Simulation summary

[PBEsol] ZrCuSiP (100) (space group P4/nmm, No. 129), t_film = 7.1 Å: surface energy = 2.00 J/m²
[WC] Ti2NbN3 (001) (space group I4/mmm, No. 139), t_film = 12.8 Å (remark: doubtful: it includes the strain energy of another functional's geometry): surface energy = 1.57 J/m²
[PBE] ThCr2Si2-type BaNi2As2 (101), t_film = 3.8 Å (remark: doubtful: it includes the strain energy of another functional's geometry): surface energy = 0.61 J/m²
[r2SCAN] VSiC2 (11-20) (space group P3m1, No. 156), t_film = 7.8 Å (remark: doubtful: it includes the strain energy of another functional's geometry): surface energy = 2.38 J/m²